Formula & System & Method & Remark & Result \\
\hline
gas-phase reaction Sn(OtBu)4 + H2S → Sn(OtBu)3(SH) + tBuOH & - & r2SCAN-D4//PBE0-D3(BJ) & not checked against measurements; the barrier from the reactants' complex may be much higher & ΔH^‡ at 298 K for one step, referenced to isolated reactants 12.2 kJ/mol \\
gas-phase reaction HfCp2Cl2 + SiH3OH → Hf(OSiH3)CpCl2 + CpH & second reactant: a molecular model of a lone silanol, in its smallest model; surface modeled: silica & PW6B95-D3(BJ)//ωB97X-D3(BJ) & not checked against measurements; part of the path wasn't followed, so the barrier may be higher & activation enthalpy ΔH‡ at 298 K for the singlet pathway from isolated reactants 64.5 kJ/mol \\
gas-phase reaction Ir(hfac)(C2H4)2 + H2 → IrH(C2H4)2 + Hhfac & hfac: hexafluoroacetylacetonato & PBE0-D3(BJ) & not checked against measurements; the saddle lies below the separated products; oxidative addition wasn't searched & ΔH^‡ at 298 K for one step, referenced to isolated reactants 90.5 kJ/mol; activation entropy at 298 K and 1 bar for a single step, relative to separated reactants -102 J/(mol K) \\
gas-phase reaction SrCp2 + HF → SrCpF + CpH & - & r2SCAN-D4//PBE0-D3(BJ) & not checked against measurements; the saddle lies below the separated products; the reactants first form a complex; the barrier from the reactants' complex may be much higher & ΔH^‡ at 298 K for one step, referenced to isolated reactants -59.1 kJ/mol \\
gas-phase reaction Ge(acac)2 + H2O → Ge(OH)(acac) + Hacac & acac: acetylacetonato & CCSD(T)//ωB97M-V & not checked against measurements; the barrier from the reactants' complex may be much higher & ΔH^‡ at 298 K for one step, referenced to isolated reactants 38.5 kJ/mol \\
gas-phase reaction SnMe3(O2CH) → SnHMe3 + CO2 & - & r2SCAN-D4//PBE0-D3(BJ) & not checked against measurements & enthalpy of activation, ΔH‡, at T = 298 K for one step 143.2 kJ/mol \\
gas-phase insertion reaction of SiH2 with SiCl4 giving SiH2ClSiCl3 & - & r2SCAN-D4//ωB97X-D3(BJ) & the same calculation in ωB97M-V missed its lab check on activation energies & activation enthalpy ΔH‡ at 298 K for the singlet pathway from isolated reactants -24.1 kJ/mol \\
the gas-phase reaction SiH3(NsBu2) + HF → SiH3F + HNsBu2 & - & PBE0-D3(BJ) & not checked against measurements; the barrier from the reactants' complex may be much higher & ΔH^‡ at 298 K for one step, referenced to isolated reactants 2.5 kJ/mol; activation entropy at 298 K and 1 bar for a single step, relative to separated reactants -167 J/(mol K) \\
MoF6 + SiH2Cl2 → MoClF5 + SiH2ClF (gas-phase ligand exchange) & - & r2SCAN-D4//ωB97X-D3(BJ) & not checked against measurements & activation enthalpy ΔH‡ at 298 K for the singlet pathway from isolated reactants 97.7 kJ/mol \\
gas-phase reaction Al(N(CH3)2)Cl2 → AlHCl2 + CH3NCH2 & - & r2SCAN+rVV10//PBE0-D3(BJ) & the same calculation in ωB97M-V missed its lab check on main-group barriers; the saddle lies below the separated products & ΔH‡ at 298 K for one step 147.1 kJ/mol \\
the gas-phase reaction CoCp2 + Si(OH)(NH2)3 → Co(OSi(NH2)3)Cp + CpH & second reactant: a molecular model of a silanol on nitride; surface modeled: silicon nitride & PBE0-D3(BJ)//ωB97X-D3(BJ) & not checked against measurements; another of the model's groups binds in the highest saddle, which may lie too low; part of the path wasn't followed, so the barrier may be higher & activation enthalpy ΔH‡ at 298 K for the doublet pathway from isolated reactants 80.3 kJ/mol \\
the gas-phase reaction Ni(dmap)2 + H2O → Ni(OH)(dmap) + Hdmap & dmap: 1-dimethylamino-2-propoxo & ωB97M-V//PBE0-D3(BJ) & not checked against measurements; the saddle lies below the separated products; a ground state's spin is unsure; spin-contaminated; the products need a change of spin; the barrier from the reactants' complex may be much higher & ΔH^‡ at 298 K for one step, referenced to isolated reactants 29.5 kJ/mol; one-step free-energy barrier at T = 298 K and p = 1 bar, measured from the isolated reactants 74 kJ/mol; one-step free-energy barrier at T = 500 K and p = 1 bar, measured from the isolated reactants 105 kJ/mol; one-step free-energy barrier at T = 700 K and p = 1 bar, measured from the isolated reactants 135 kJ/mol \\